Formula; Case; Method; Remark; Result
bare Mo(110) surface; inhibitor layer of butanal (bound by butanal → C4H7O* + ½ H2), 1.54 nm² cell; optB88-vdW//r2SCAN+rVV10; r2SCAN+rVV10 missed its lab check on layers' densities and losses; "ΔE_rxn per added molecule, 4.6 → 5.2 nm⁻² -0.96 eV; ΔE_rxn per added molecule, 5.2 → 5.9 nm⁻² -0.38 eV; ΔE_rxn per added molecule, 5.9 → 6.5 nm⁻² 0.15 eV"
bare Cu(100); ordered monolayer of the thiol C12H23F3S (R-SH → RS* + ½ H2, R = 12,12,12-trifluorododecyl); BEEF-vdW on rev-vdW-DF2 geometries; "not checked against measurements; without the metal adatoms that real thiolates bind; a small difference, which magnifies errors"; "incremental reaction energy per added molecule (3.16 → 3.94 nm⁻², negative if exothermic) -1.9 eV; incremental reaction energy per added molecule (3.94 → 4.51 nm⁻², negative if exothermic) -2.1 eV"
pristine Ru(0001); ordered monolayer of the sulfonic acid C8H18O3S (R-SO3H → RSO3* + ½ H2, R = octyl); BEEF-vdW on rev-vdW-DF2 geometries; "not checked against measurements; a small difference, which magnifies errors"; "incremental reaction energy per added molecule (3.17 → 3.97 nm⁻², negative if exothermic) -1.9 eV; incremental reaction energy per added molecule (3.97 → 4.54 nm⁻², negative if exothermic) -1.3 eV"
methylated amorphous SiO2 with 2.8 Si-CH3/nm² and 1.4 OH/nm² (model of SiOCH); inhibitor layer of (diethylamino)trimethylsilane (bound by SiMe3(NEt2) + H* → SiC3H9* + C4H11N), 1.45 nm² cell; HSE06-D3(BJ)//r2SCAN+rVV10; "r2SCAN+rVV10 missed its lab check on layers' densities and losses; another form might fill its gaps; one patch of a glass that a learned potential made; the slab may have a lower form"; "ΔE_rxn per added molecule, 0 → 0.7 nm⁻² -1.13 eV; ΔE_rxn per added molecule, 0.7 → 1.4 nm⁻² 0.15 eV"